First-principles data

According to LDA on r2SCAN+rVV10 geometries, an unsupported 10-cation-layer (111) slab cleaved from ferroelectric o-Hf0.5Zr0.5O2 (Pca21) (c as the polar axis, Hf layers alternating with Zr layers, 45 Å² surface cell with 1 H⁺ bound to the negative side and 1 OH⁻ to the positive side) (remark: not checked against measurements; sensitive to the arrangement of H) has a vacuum level step across the film (positive-polarization side minus negative-polarization side) of 0.83 eV.

According to r2SCAN+rVV10, an unsupported 6-cation-layer (101) slab cleaved from ferroelectric o-ZrO2 (Pca21) (polar axis along c, 1×2 supercell, 1 O²⁻ transferred from the negative to the positive surface per 74 Å²) (remark: not checked against measurements) has a vacuum level step across the film (positive-polarization side minus negative-polarization side) of 0.24 eV.

According to r2SCAN+rVV10, an unsupported 8-cation-layer (011) slab cleaved from ferroelectric o-HfO2 (Pca21) (polar axis along c, 3 O per surface replaced by 2 F each, per 37 Å² cell) (remark: not checked against measurements) has a vacuum level step across the film (positive-polarization side minus negative-polarization side) of -0.62 eV.

At the HSE06 on r2SCAN+rVV10 geometries level, a freestanding (0001)-oriented film of wurtzite AlN (P63mc, 2 cation layers thick) (2×2 slab model with a 33 Å² cross section, F⁻/H⁺ added to the positive/negative side, 3 per side) (remark: not checked against measurements; sensitive to the arrangement of H) shows a vacuum level step across the film (positive-polarization side minus negative-polarization side) of 3.20 eV.